Compound & Symmetry & Case & Method & Remark & Result \\
\hline
TaNbCu2Al2 & Amm2, #38 & neutral Cu on the Al site (next to 2 Al, 4 Cu, 3 Nb and 3 Ta), 36-atom supercell, elemental reference states & r2SCAN+D3(BJ)+SOC & - & defect formation energy 1.29 eV \\
theta-Al2O3 & - & Al-site Re (4-fold site), doped with 12.5% rhenium & r2SCAN+rVV10 & - & net spin moment of the cell 2 μB; largest spin moment on one atom 1.105 μB \\
Ge4C & C2/m, #12 & - & DFT (PBEsol) & without LO-TO splitting & top optical phonon 646 cm-1 \\
LaFeAl11 & P-1, #2 & neutral La interstitial, 26-atom supercell, elemental reference states & OFR2 & doubtful: it includes the strain energy of another functional's geometry & defect formation energy 4.04 eV \\
stannite Cu2HgSnSe4 & - & Cu-site Si, 1 in every 8 substituted & r2SCAN meta-GGA & - & lattice constant a 5.878 Å; lattice constant c 11.84 Å; mean distance from the doped site to its 4 nearest neighbours 2.328 Å; change in volume per atom 3.594 % \\
half-Heusler NbIrGe & F-43m, #216 & neutral Ir on the Ge site, 48-atom supercell, elemental reference states & r2SCAN+D3(BJ) & - & defect formation energy 3.88 eV \\
AgAlSTe & Cc, #9 & - & r2SCAN meta-GGA & - & energy of formation -0.65 eV/atom \\
wurtzite MgS & - & - & GW (G0W0@r2SCAN) & - & calculated smallest direct gap 5.242 eV \\
MnPdNiGa & I-4m2, #119 & - & HISS & - & net moment 1.22 μB/atom \\
Sc3In2AlN6 & P-3m1, #164 & - & DD-RSH-CAM & - & calculated widest gap near the Fermi level 2.990 eV; calculated gap between filled and empty levels 2.990 eV \\
In4Se3S & - & 2D form & DFT (PBEsol) & doubtful & ionization energy 6.04 eV \\
(10-11)-oriented HfMn6Sn6 surface & P6/mmm, #191 & film 4.1 angstroms in thickness & r2SCAN meta-GGA & - & density of states within about 0.2 eV of the Fermi level 0.613 states/eV per atom; spin polarisation near the Fermi level -37.61 %; largest spin moment on one atom 4.175 μB \\
(100)-oriented TlSbO4 surface & Cmmm, #65 & film 10.3 angstroms in thickness & MACE-MPA-0 (machine-learned potential) & - & surface energy 1.34 J/m2 \\
TaW2MoSe8 & P-6m2 & - & rVV10 & - & density of states within about 0.4 eV of the Fermi level 0.235 states/eV per atom \\
anti-ThCr2Si2-type La2BiO2 & - & Bi-site Ta, 1 in every 5 substituted & r2SCAN meta-GGA & - & substitution energy 5.37 eV \\
(110)-oriented WMoGe4 surface & P4/mmm, #123 & film 4.7 angstroms in thickness & r2SCAN meta-GGA & - & surface energy 1.66 J/m2 \\